Simulation summary

Within r2SCAN, an O vacancy close to the o-HfO2(100)/a-SiO2 heterointerface (4.4 Å from interface 1 in a-SiO2, coordinated by 2 Si) (remark: one site in one model; not converged with the cell's size; the same calculation in HSE06 missed its lab check) is found to have an E(+2/0) − Ev, orthorhombic HfO2 of 3.44 eV.
Within HISS, an O vacancy near the interface of orthorhombic HfO2(100) on amorphous Al2O3 (5.9 Å into the orthorhombic HfO2 from interface 1, at a site bonded to 3 Hf) (remark: one site in one model; the same calculation in HSE06 missed its lab check) is found to have an E(0/-2) − Ev, orthorhombic HfO2 of 5.99 eV.